According to GGA-PBEsol, a (100) slab of Mg2Pd intermetallic (space group No. 140) (thickness t = 12.6 Å) has a calculated band-gap energy of 0.00 eV.
At the HSE level, a (10-10) slab of TiRh3 intermetallic (space group No. 194) (thickness t = 9.4 Å) shows a calculated band-gap energy of 0.00 eV. When bulk TiRh3 (Pm-3m) is measured, the band gap is 0 eV (a metal, no gap).
At the HSE level, the (11-20) surface of Al5As2Sb3 (space group R3m) (4.2 Å film) shows a calculated band-gap energy of 2.22 eV.
According to HSE, a (110) slab of Y5Ir4Ni intermetallic (space group No. 123) (thickness t = 9.4 Å) has a calculated band-gap energy of 0.00 eV.
According to WC, the (010) surface of WRh2 (space group Pnma) (4.3 Å film) has a calculated band-gap energy of 0.00 eV.
According to HSE12s, a (100) slab of RhPt3 intermetallic (space group No. 139) (thickness t = 3.9 Å) has a calculated band-gap energy of 0.00 eV.
At the HSE level, Sn2Ge8Se3S3Te4 (space group No. 38) shows a calculated band-gap energy of 0.54 eV.
According to HSE, Ru3CoRh2Al6 intermetallic (space group No. 65) has a calculated band-gap energy of 0.00 eV.